First-principles data

Task: estimate the MACE-MPA-0 (machine-learned potential) result for ZrGe2Si3N8 (Pm) (remark: without LO-TO splitting).
Answer: maximum zone-center phonon frequency (no LO-TO splitting) 895 cm⁻¹

Task: estimate the MACE-MPA-0 (machine-learned potential) result for K2ZnCoH6 (P-3m1).
Answer: elastic constant C44 9.00 GPa, Poisson's ratio (Hill) 0.229, isotropic aggregate VP 4.464 km/s, shear sound speed (polycrystalline) 2.647 km/s and ΘD (elastic) 369.5 K